Calculated properties

TiRuO$_4$ (space group Cmmm); GGA-PBEsol; density of states within about 0.2 eV of the Fermi level 0.562 states/eV per atom; spin polarisation near the Fermi level -36.82 %; largest spin moment on one atom 0.806 μB
CoRu$_4$ (space group R$\bar{3}$m), biaxially strained by +2.4% in the (0001) plane, cell otherwise fixed; GGA-PBE; density of states within about 0.2 eV of the Fermi level 1.365 states/eV per atom; spin polarisation near the Fermi level -9.13 %; largest spin moment on one atom 1.632 μB; energy relative to the unstrained cell 31.02 meV/atom; mean in-plane stress, positive in tension 14.48 GPa
MoPBr (space group P$\bar{6}$m2), lattice parameters set to MoAsBr values; PBE+D3(BJ); density of states within about 0.2 eV of the Fermi level 1.032 states/eV per atom
SnWO$_4$ (space group P4/mmm), under biaxial strain of +1.2% in the (110) plane; GGA-PBE; density of states within about 0.2 eV of the Fermi level 0.648 states/eV per atom; mean in-plane stress, positive in tension 5.940 GPa
Sn$_2$CuAgNi$_4$ (space group R$\bar{3}$m), under biaxial strain of -1.6% in the (0001) plane; GGA-PBE; density of states within about 0.2 eV of the Fermi level 0.536 states/eV per atom; energy relative to the unstrained cell 6.138 meV/atom; mean in-plane stress, positive in tension -4.418 GPa
ordered PbGe$_{0.5}$Sn$_{0.5}$ (space group R3m); GGA-PBE; density of states within about 0.2 eV of the Fermi level 0.269 states/eV per atom; mean Fermi velocity 5.999 10⁵ m/s; shear modulus (Hill average) 11.28 GPa; Young's modulus (Hill average) 30.39 GPa; elastic constant C11 47.19 GPa; elastic constant C12 24.71 GPa
SrO2 (space group Fm-3m), at 4 GPa; GGA-PBEsol (remark: doubtful: a missing or small moment may come from starting with too little spin, or none); density of states within about 0.2 eV of the Fermi level 2.453 states/eV per atom; mean Fermi velocity 1.602 10⁵ m/s; enthalpy relative to the I4/mmm structure 875.3 meV/atom
SnHfS$_4$ (space group P$\bar{4}$m2); GGA-PBE (remark: doubtful); density of states within about 0.2 eV of the Fermi level 0.116 states/eV per atom
TaSe2 (space group R-3m); r2SCAN+rVV10; density of states within about 0.2 eV of the Fermi level 0.490 states/eV per atom; mean Fermi velocity 5.514 10⁵ m/s
Mn2SeTe (space group P-6m2); GGA-PBEsol (remark: doubtful); density of states within about 0.2 eV of the Fermi level 0.105 states/eV per atom
GeCSi$_6$ (space group Pm), under biaxial strain of -1.5% in the (001) plane; GFN1-xTB (tight binding); density of states within about 0.2 eV of the Fermi level 0.113 states/eV per atom; energy relative to the unstrained cell 5.249 meV/atom; mean in-plane stress, positive in tension -2.845 GPa
WHfS4, sheet, on the lattice of WMoS4; PW91; density of states within about 0.2 eV of the Fermi level 0.475 states/eV per atom
NbTaZrN$_3$ (space group Imm2); rev-vdW-DF2; density of states within about 0.2 eV of the Fermi level 0.376 states/eV per atom
Sn$_2$AlN (space group P6$_3$/mmc), lattice parameters set to InSn$_2$N values; GGA-PBE (remark: doubtful: the k-mesh, or the interpolation on it, may be too coarse); density of states within about 0.2 eV of the Fermi level 0.395 states/eV per atom
CdPb3TeSe3 (space group Cm), on the lattice of Pb3GeTeSe3; GGA-PBEsol; density of states within about 0.2 eV of the Fermi level 0.055 states/eV per atom
HfSeTe (space group P3m1); DFT-LDA; density of states within about 0.2 eV of the Fermi level 0.250 states/eV per atom; mean Fermi velocity 4.700 10⁵ m/s
YbAu2In (space group Fm-3m); LDA (VWN); density of states within about 0.2 eV of the Fermi level 1.156 states/eV per atom; mean Fermi velocity 3.406 10⁵ m/s
ordered PtGe$_{0.5}$Si$_{0.5}$ (space group Pmc2$_1$); r2SCAN meta-GGA; density of states within about 0.2 eV of the Fermi level 0.214 states/eV per atom
face-centered cubic Pt, at 4.5 GPa; GGA-PBEsol; density of states within about 0.2 eV of the Fermi level 1.726 states/eV per atom; mean Fermi velocity 4.467 10⁵ m/s; Drude plasma energy (mean over directions) 9.027 eV; resistivity times mean free path, ρλ (mean over directions) 3.407 10⁻¹⁶ Ω m²; vs observed: Pt (Fm-3m) at ambient pressure: plasma energy 5.1 eV
Pt$_2$TaTiSi$_4$ (space group P2/m); GGA-PBEsol; density of states within about 0.2 eV of the Fermi level 0.419 states/eV per atom
CoMo$_2$S$_4$ (space group C2/m); GGA-PBEsol; density of states within about 0.2 eV of the Fermi level 0.500 states/eV per atom
Ta2Nb3N5 (space group P-6m2), +0.8% biaxial strain in the (0001) plane; GGA-PBEsol (remark: doubtful); density of states within about 0.2 eV of the Fermi level 0.085 states/eV per atom
Pd$_3$CoGeSi$_3$ (space group Pm), under biaxial strain of -1% in the (001) plane; GGA-PBEsol; density of states within about 0.2 eV of the Fermi level 0.286 states/eV per atom; energy relative to the unstrained cell 2.198 meV/atom; mean in-plane stress, positive in tension -2.413 GPa
Ta3SiC4 (space group P-43m); r2SCAN meta-GGA; density of states within about 0.2 eV of the Fermi level 0.477 states/eV per atom
Cu$_5$Ni$_2$ (space group R$\bar{3}$m), biaxially strained by +2.4% in the (0001) plane, cell otherwise fixed; DFT-LDA; density of states within about 0.2 eV of the Fermi level 0.552 states/eV per atom; energy relative to the unstrained cell 16.75 meV/atom; mean in-plane stress, positive in tension 10.07 GPa
Hf2Ag (space group I4/mmm), +1.5% biaxial strain in the (001) plane; GGA-PBEsol; density of states within about 0.2 eV of the Fermi level 0.413 states/eV per atom; mean Fermi velocity 4.494 10⁵ m/s; energy relative to the unstrained cell 3.706 meV/atom; mean in-plane stress, positive in tension 1.889 GPa
ReZrSe$_3$Te (space group P3m1), at 6 GPa; DFT-LDA; density of states within about 0.2 eV of the Fermi level 0.743 states/eV per atom
CuGeSb2S5 (space group P3m1), +1% biaxial strain in the (0001) plane; rev-vdW-DF2; density of states within about 0.2 eV of the Fermi level 0.477 states/eV per atom; energy relative to the unstrained cell 1.314 meV/atom; mean in-plane stress, positive in tension 1.036 GPa
body-centered tetragonal In, at 4 GPa; r2SCAN meta-GGA; density of states within about 0.2 eV of the Fermi level 0.408 states/eV per atom; mean Fermi velocity 16.19 10⁵ m/s
V2C (space group P-3m1); GGA-PBEsol; density of states within about 0.2 eV of the Fermi level 0.539 states/eV per atom; mean Fermi velocity 2.160 10⁵ m/s; shear modulus (Hill average) 93.66 GPa; Young's modulus (Hill average) 248.2 GPa; elastic constant C11 467.1 GPa; elastic constant C12 139.4 GPa
CuSr$_2$O$_2$I$_2$, 2D sheet; GGA-PBEsol (remark: doubtful); density of states within about 0.2 eV of the Fermi level 0.138 states/eV per atom
ReSTe (space group P$\bar{6}$m2), at 2 GPa; r2SCAN meta-GGA; density of states within about 0.2 eV of the Fermi level 0.848 states/eV per atom